DFT results

r²SCAN+rVV10 gives a polar o-phase (Pca21) HfO2 (001) film with 6 layers of metal ions and vacuum on both sides (polar axis [001], (1×2) surface cell of 52 Å² with 2 × (OH⁻ adsorbed on the P+ surface, H⁺ on the P− surface) and 1 Be_Hf + 1 V_O, dopants at the slab center) (remark: not checked against measurements) a dopant-induced mean bond-vector change of cation layer 1 (layers counted from the polarization's positive face) of 0.02 Å, a dopant-induced mean bond-vector change of cation layer 2 (layers counted from the polarization's positive face) of 0.04 Å, a dopant-induced mean bond-vector change of cation layer 3 (layers counted from the polarization's positive face) of 0.18 Å, a dopant-induced mean bond-vector change of cation layer 4 (layers counted from the polarization's positive face) of 0.55 Å, a dopant-induced mean bond-vector change of cation layer 5 (layers counted from the polarization's positive face) of 0.55 Å and a dopant-induced mean bond-vector change of cation layer 6 (layers counted from the polarization's positive face) of 0.50 Å.
HSE06 on r²SCAN geometries predicts that a Zn atom (neighbours O at 1.91, 2.01 and 2.06 Å; H at 1.64 Å; nearest metal Zn at 2.87 Å; 1.64 Å from the defect) at an O vacancy holding one H (charge -1; as H on metal; the missing O was bonded to 2 Ga and 1 Zn; nearest metals Ga at 1.4 Å, Ga at 2.0 Å, Zn at 2.0 Å, Ga at 3.3 Å and Ga at 3.5 Å) in Ga-Zn-O in the amorphous phase (Ga:Zn at. ratio 1:1) (remark: such values missed their lab check; a learned potential made the glass; metals trap two of the electrons; includes a lasting rearrangement of the glass) has a zinc-67 quadrupolar coupling C_Q of -25.4 MHz and an electric-field-gradient (EFG) asymmetry η of 0.68.
r²SCAN+rVV10 gives reconstructed fluorinated h-La2O3(0001) with F, after substitution of 3.3 O nm⁻² by 2 F apiece (1.20 nm² surface cell) (remark: a rebuilt layer, which a real surface needn't reach; the slab may be too thin) a HOMO level of the slab's upper half relative to vacuum of -6.57 eV and a vacuum-referenced CBM projected on the upper half of the slab of -1.44 eV.
PBEsol on r²SCAN geometries predicts that Cd on Ru's site in RuSi in Pm-3m (remark: not checked against measurements; may not be converged with the cell's size) has a dissolution energy of Cd with elemental bulk Cd and Ru as reference states of 4.68 eV.